With r2SCAN, we obtain for Ge1 Pd1 Ti1 (P-62m, #189) a vibrational free energy F<sub>vib</sub> at T = 50 K of 32 meV atom⁻¹, a vibrational free energy F<sub>vib</sub> at T = 100 K of 28 meV atom⁻¹, a vibrational free energy F<sub>vib</sub> at T = 200 K of 11 meV atom⁻¹, a vibrational free energy F<sub>vib</sub> at T = 298 K of -18 meV atom⁻¹, a vibrational free energy F<sub>vib</sub> at T = 600 K of -149 meV atom⁻¹ and a vibrational free energy F<sub>vib</sub> at T = 1000 K of -381 meV atom⁻¹.